ruthenium (10-10) surface, bare before adsorption, with 4.4 × 10¹⁴ H atoms/cm² adsorbed, 0.92 nm² surface cell by r²SCAN+rVV10 (remark: its electronic state is in doubt; r2SCAN+rVV10's magnetism here may be an artefact) -> mean net atomic charge (Bader) of added H with 2 Ru neighbours -0.27 e, r(H-Ru), average bond length for added H atoms bonded to 2 Ru 1.801 Å
a rearranged form of α-cristobalite SiO2(101) with NH2, after adsorbing 1.2 HF per nm², 1.63 nm² cell by r²SCAN+rVV10 (remark: the surface is metastable, as it has a lower form) -> mean net atomic charge (Bader) of added H with 1 N neighbours 0.34 e, r(H-N), average bond length for added H atoms bonded to 1 N 1.013 Å
fluorinated anatase TiO2(001) with 4.7 terminal F per nm², after adsorption of 3.1 HF per nm², 1.28 nm² surface cell by r²SCAN+rVV10 (remark: a rebuilt layer, which a real surface needn't reach) -> mean net atomic charge (Bader) of added H with 1 O neighbours 0.64 e, r(H-O), average bond length for added H atoms bonded to 1 O 0.975 Å
a rearranged form of fluorinated monoclinic HfO2(-111), with F, after adsorbing 1.5 HF per nm², 1.31 nm² cell by r²SCAN+rVV10 (remark: a rebuilt layer, which a real surface needn't reach) -> mean net atomic charge (Bader) of added F with 2 Hf neighbours -0.76 e, r(F-Hf), average bond length for added F atoms bonded to 2 Hf 2.062 Å
bare tetragonal SrTiO3(001), SrO-ended, after 0.8 O per nm² were each replaced by 2 F, 1.21 nm² surface cell by r²SCAN+rVV10 -> mean net atomic charge (Bader) of added F with 2 Sr neighbours -0.86 e, r(F-Sr), average bond length for added F atoms bonded to 2 Sr 2.375 Å
(010) surface of α-MoO3 with 10.8 HBr per nm² adsorbed on the clean surface, 1.29 nm² surface cell by r²SCAN+rVV10 (remark: a rebuilt layer, which a real surface needn't reach; the slab may be too thin) -> mean net atomic charge (Bader) of added Br with 1 Mo neighbours -0.30 e, r(Br-Mo), average bond length for added Br atoms bonded to 1 Mo 2.426 Å